Simulation summary

[HSE06] GaGeAsTeSe glass (atomic ratio Ga:Ge:As:Te:Se = 14:18:27:33.6:7.4) (remark: a learned potential made the glass): calculated bandgap without tail states = 1.51 eV
[r2SCAN+D3] GeSeS glass (atomic ratio Ge:Se:S = 31:58:11) (remark: a learned potential made the glass): calculated bandgap without tail states = 1.74 eV
[r2SCAN] In37.2Sn2.4O60.5 glass (remark: a learned potential made the glass): static dielectric constant ε_0 = 17.3
[r2SCAN] Al18.2La8.4Ta8Si1.8O63.6 glass (remark: a learned potential made the glass): formation energy per atom (ΔE_f) = -3.237 eV per atom
[r2SCAN with HSE06's shift] amorphous Hf65La35 oxynitride with 6% N (remark: a learned potential made the glass): calculated Tauc gap energy E_T = 4.51 eV, index of refraction at 633 nm = 2.094
[r2SCAN with HSE06's shift] SiCN:H glass (47 at.% Si, 28 at.% C, 13 at.% N and 12 at.% H, ρ = 2.690 g/cm³) (remark: a learned potential made the glass; this method failed a lab check: refractive index): index of refraction at 633 nm = 2.688
[r2SCAN+rVV10] GeTeSe glass (atomic ratio Ge:Te:Se = 40:21:39) (remark: a learned potential made the glass): mass density (ρ) = 4.792 g cm⁻³, modulus of elasticity in tension = 21.8 GPa, mean coordination number = 2.78, average bond distance = 2.499 angstrom, formation energy per atom (E_form) = -0.0987 eV per atom
[r2SCAN with HSE06's shift] Zr–Al–Sc–O–N glass (32.1 at.% Zr, 5.2 at.% Al, 2.4 at.% Sc, 30.2 at.% O and 30.2 at.% N) (remark: a learned potential made the glass): calculated Tauc gap energy E_T = 3.04 eV, index of refraction at 633 nm = 2.545